Simulation summary

Sr3WO6 (space group C2/m, monoclinic) | GW (G₀W₀@HSE06) | calculated band gap: 5.04 eV